Computed values

r2SCAN run on carbon vacancy near the interface of SiO2 with the two polar faces of 4H-SiC in model 3, 0.7 Å into the 4H-SiC from interface 2, the C face, (000-1), of 4H-SiC against SiO2, at a site bonded to 4 Si (remark: one site in one model; the defect moves or rebonds away from this site; includes a wider rearrangement of the stack; the same calculation in HSE06 missed its lab check) finished: effective U for charge state 0 = 6.15 eV, effective U for charge state -1 = -2.32 eV
HISS run on near-interfacial As vacancy in the HfO2/GaAs(001) heterostructure (Ga-terminated substrate), 1.8 Å into the GaAs from interface 1, the upper cation-terminated (001) face of GaAs against HfO2, at a site bonded to 4 Ga (remark: one site in one model; the same calculation in HSE06 missed its lab check) finished: effective U for charge state +2 = -0.50 eV, effective U for charge state +1 = 1.15 eV, effective U for charge state 0 = -0.04 eV